| Formula | Space group | Case | Functional | Remark | Result |
|---|---|---|---|---|---|
| *CH$_2$C(CH$_2$)NCH decomposition to *CH$_2$C(CH$_2$)N + *CH over the Ni/Si-terminated (010) facet of NiSi (lattice constants b < a < c) | - | - | rev-vdW-DF2 | the saddle has no imaginary mode on a rigid slab | TS C···N distance (bond cleavage) 2.58 Å; total net Bader charge of the adsorbed species in the TS geometry -2.82 e; ZPE correction to the forward barrier -0.10 eV |
| amorphous gallium-zinc oxide (1:2 Ga:Zn) | - | Ga atom (bonded to 4 O; 2.42 Å from the defect) at interstitial H (charge +1; as a hydroxyl; nearest metals Ga at 2.4 Å, Zn at 2.4 Å, Zn at 2.5 Å, Zn at 2.9 Å and Zn at 3.0 Å) | HSE06 on r²SCAN geometries | such values missed their lab check; a learned potential made the glass; includes a lasting rearrangement of the glass | C_Q(⁷¹Ga) -14.9 MHz |
| amorphous indium-zinc oxide (5:1 In:Zn) | - | O atom (bonded to 4 In at 2.12 to 2.26 Å), defect-free, quenched sample 4 | HSE06 on r²SCAN geometries | such values missed their lab check; a learned potential made the glass | ¹⁷O C_Q 2.30 MHz |
| reaction Ti(N(CH3)2)2Cl2* → Ti(N(CH3)2)Cl2* + N(CH3)2* on Si-terminated C54-TiSi2(111) precovered with 8.8 Cl per nm² | - | 1.36 nm² cell | harmonic transition-state theory on r²SCAN+rVV10//rev-vdW-DF2 | the same calculation in rev-vdW-DF2 missed its lab check on clean surfaces' barriers; the surface itself rearranges; the layer rearranges into a lower form than its reference; counts from the reactant's rearranged layer; the top may be too high, as its layer is in a higher form than the reactant's; the search may have missed a lower arrangement of the layer; may include a further rebuilding of the surface; DFT didn't follow the whole path; may be too fast, as any rise to the separated fragments isn't counted | log10(k$_f$/s⁻¹) at 200 °C -36.5; log10(k$_f$/s⁻¹) at 300 °C -28.8; log10(k$_f$/s⁻¹) at 400 °C -23.3 |
| BN | F-43m | interstitial Al, charge +1, no free-carrier scattering, 1e20 defects/cm³ | HSE06 (partly with r²SCAN force constants) + T-matrix and Boltzmann transport | the same calculation in r2SCAN missed its lab check on dopants that give free carriers; the defect's scattering is probably a little low; from a small supercell, whose images affect the defect strongly | mean phonon scattering rate at 3 THz due solely to defect-induced IFC changes 3.9 ns⁻¹; mean phonon scattering rate at 4 THz due solely to defect-induced IFC changes 20 ns⁻¹; mean phonon scattering rate at 6 THz due solely to defect-induced IFC changes 480 ns⁻¹; mean phonon scattering rate at 8 THz due solely to defect-induced IFC changes 290 ns⁻¹; mean phonon scattering rate at 12 THz due solely to defect-induced IFC changes 170 ns⁻¹; mean phonon scattering rate at 16 THz due solely to defect-induced IFC changes 220 ns⁻¹ |
| otherwise H-terminated Si(110) | - | band of the bend of SiH bonded to three Si (mixed with the bend of SiH bonded to Ge and two Si; one mode per cell) beside the reacting site before the step SiH2Cl2(g) → SiHCl2* + H* (at two bonded surface atoms (bare Ge and bare Ge)), 1.3 nm² cell | r²SCAN+rVV10 | not checked against measurements | surface-normal component of the infrared intensity per cell 0.0 km/mol |
| β-Si3N4 | P63/m | vanadium (V, which isn't a vacancy) on Si's site, charge -1, spin 1, about Cs symmetry | r²SCAN on HSE06 geometries | - | integrated spin density summed over all N sites 0.15 electrons; integrated spin density summed over all Si sites 0.07 electrons; integrated spin density summed over all V sites 1.78 electrons |
| hydrogen interstitial close to the amorphous Y$_2$O$_3$/amorphous SiO$_2$ interface | - | 2.0 Å into the amorphous SiO2 from interface 1, bonded to 1 O at charge +1, bonded to 1 Si at charge -1 | HISS | one site in one model; includes a wider rearrangement of the stack; the H stays a proton, with its electrons on the stack's own atoms; not converged with the cell's size; the same calculation in HSE06 missed its lab check | effective correlation energy U for defect charge q = 0 -3.61 eV |